{"compound": "Pt3Cd", "space_group": "#123", "method": "r²SCAN+rVV10", "formation energy [eV/atom]": -0.17}
{"compound": "Mg4Ag3Ga", "space_group": "P4/mmm", "method": "HSE06", "formation energy [eV/atom]": -0.20}
{"compound": "SrMgO2", "space_group": "#123", "method": "RPA@r²SCAN", "formation energy [eV/atom]": -2.67}
{"compound": "Hg2Ga2Se3Te", "space_group": "#160", "method": "HSE06+D3(BJ)", "formation energy [eV/atom]": -0.22}
{"compound": "Y6Pt3Al2Ga", "space_group": "#5", "method": "MS-PBEl", "remark": "doubtful: it includes the strain energy of another functional's geometry", "formation energy [eV/atom]": -0.90}
{"compound": "Cd2Sc2O5", "space_group": "R3m", "method": "HSE06", "formation energy [eV/atom]": -2.44}
{"compound": "TaRhAu2", "space_group": "#123", "method": "TM", "formation energy [eV/atom]": 0.03}
{"compound": "MgTi2Ir", "space_group": "#225", "method": "optPBE-vdW", "formation energy [eV/atom]": -0.37}
{"compound": "YAgAu2", "space_group": "I4/mmm", "method": "LDA", "remark": "doubtful: it includes the strain energy of another functional's geometry", "formation energy [eV/atom]": -0.61}
{"compound": "CaAu3B", "space_group": "#187", "method": "HSE06", "remark": "doubtful: it includes the strain energy of another functional's geometry", "formation energy [eV/atom]": 0.01}
{"compound": "Pb5Si3", "space_group": "#38", "method": "PET-OMAD-S (machine-learned potential)", "formation energy [eV/atom]": 0.39}
{"compound": "Zr2ZnAl3", "space_group": "#194", "method": "r2SCAN", "formation energy [eV/atom]": -0.57}
{"compound": "Co2Pt2NiAl", "space_group": "#99", "method": "PBEsol", "formation energy [eV/atom]": -0.24}
{"compound": "Rb2AgBi", "space_group": "#63", "method": "r2SCAN", "formation energy [eV/atom]": -0.41}
{"compound": "TaAgGa2", "space_group": "#123", "method": "r2SCAN", "formation energy [eV/atom]": -0.04}
{"compound": "PbSn4SeTe4", "space_group": "#139", "method": "SCAN", "remark": "doubtful: it includes the strain energy of another functional's geometry", "formation energy [eV/atom]": -0.28}
{"compound": "CsCuS", "space_group": "P63/mmc", "method": "r2SCAN", "formation energy [eV/atom]": -0.80}
{"compound": "Na4AuIBrCl", "space_group": "P2/m", "method": "r2SCAN", "formation energy [eV/atom]": -1.40}
{"compound": "Hg5S2Se3", "space_group": "Imm2", "method": "r2SCAN", "formation energy [eV/atom]": -0.24}
{"compound": "W2PtPd3", "space_group": "#25", "method": "HSE06", "formation energy [eV/atom]": -0.19}
{"compound": "Y2TeS", "space_group": "#194", "method": "PBEsol", "formation energy [eV/atom]": -1.84}
{"compound": "Sn5Ge4C3", "space_group": "#8", "method": "PBEsol", "formation energy [eV/atom]": 0.45}
{"compound": "PtPdPb", "space_group": "#12", "method": "r²SCAN+SOC", "formation energy [eV/atom]": -0.11}
{"compound": "Fr2AgAsCl6", "space_group": "#225", "method": "r2SCAN", "formation energy [eV/atom]": -1.40}